Calculated properties

| Compound | Space group | System | Theory | Remark | Result | observed |
|---|---|---|---|---|---|---|
| barium disulfide | C2/c, no. 15 | - | HSE06@PBE | - | calculated direct band gap 2.608 eV | - |
| Zn$_3$SSe$_2$ | Cmc2$_1$, no. 36 | -4.5% (100) biaxial strain | PBEsol | - | electron effective mass m* 0.13 m_e | - |
| Ba2TiSnO6 | P4/mmm | - | LDA | - | calculated direct band gap 1.920 eV | - |
| willemite-II silicon nitride | - | uniaxially strained by +0.75% along [111] | GFN1-xTB (tight binding) | doubtful | m$_h$* (harmonic average over directions) 2.394 m_e | - |
| TiHfSi | P6$_3$/mmc, no. 194 | - | PBE | - | lowest optical phonon frequency at Γ (imaginary shown as negative) 105.8 cm^-1 | - |
| CdI2-type platinum diselenide | - | +0.75% (0001) biaxial strain | PBE+D3(BJ) | - | lattice parameter along the a axis 3.800 angstrom; length of lattice vector c 4.769 angstrom; theoretical density 9.830 g/cc; average nearest-neighbor distance ⟨d$_{NN}$⟩ 2.532 angstrom; shortest Pt–X distance (X in the first shell) 2.532 angstrom; d$_{max}$ from Pt to its first coordination shell 2.532 angstrom | unstrained PtSe2 (Cd(OH)2 type, P-3m1): a = 3.728, c = 5.081 Å (293 K, X-ray powder diffraction); unstrained PtSe2 (P-3m1): density = 9.53 g/cm³ |
| boron nitride | Fmm2, no. 42 | uniaxially strained by +2.4% along [100] | GW (G0W0 from PBE) | - | calculated band gap 5.02 eV | unstrained BN (hexagonal, P63/mmc): band gap = 6.0 eV |
| In$_4$GaAlAs$_6$ | P3m1, no. 156 | - | PBEsol | - | theoretical density 5.283 g/cc; average nearest-neighbor distance ⟨d$_{NN}$⟩ 2.551 angstrom; lattice parameter along the a axis 4.193 angstrom; length of lattice vector c 20.75 angstrom; mean first-shell distance ⟨R⟩ for the As site 2.575 angstrom | - |